alpha-quartz SiO2, As_Si–F_i pair, in its lowest form at each charge / HSE (remark: the supercell may bias an open shell's anisotropy; a charge isn't stable at this strain; not checked against measurements) / CTL (+1/0) referenced to the valence band edge, +2% in-plane biaxial strain on (001) -0.112 eV
fcc Rh Σ5 (001) twist grain boundary containing Zn, most stable site, one solute atom per 0.72 nm² / r²SCAN / distance from the Zn solute to the nearest Rh atom 2.46 Å / Bader charge of the Zn solute 0.47 e / V_Voronoi of the Zn solute 14.6 Å³